DFT results

TaHfAs (Pnma) by DFT-r2SCAN → magnetic moment per atom 0.00 Bohr magnetons per atom
langasite-type NbGa3Ba3Si2O14 by DFT-r2SCAN → magnetic moment per atom 0.00 Bohr magnetons per atom
Pt2TiMg (Fm-3m) by r2SCAN+rVV10 → magnetic moment per atom 0.00 Bohr magnetons per atom
Ni4Dy3Si4 (Immm) by DFT-r2SCAN (remark: 4f moments left out) → magnetic moment per atom 0.00 Bohr magnetons per atom